First-principles data

According to DFT (r2SCAN), FeSn3 in Cmce, no. 64 has an average volume per atom of 22.8 A^3/atom.
According to r2SCAN+rVV10, Ba2AgP2 in C2/m, no. 12 has an average volume per atom of 27.6 A^3/atom.